Calculated properties

Q: What does GW (G₀W₀@PBE) give for GaAl2Sb3 in P3m1 (at 2 GPa)?
A: The theoretical band gap is 1.2 eV.

Task: estimate the HSE06@PBE result for Li2PdP2O7 in Imma (+2.25% uniaxial strain along [100]).
Answer: theoretical band gap 2.8 eV

Task: estimate the DFT (PBE) result for TiGeSi in F222 (-3% uniaxial strain along [001], other dimensions held).
Answer: theoretical band gap 0.0 eV

Q: What does GW (G₀W₀@PBE) give for tellurium-I (-1.5% biaxial strain in the (10-10) plane)?
A: The theoretical band gap is 0.5 eV.
When unstrained Te (P3121) is measured, the band gap is 0.34 eV (crystalline Te).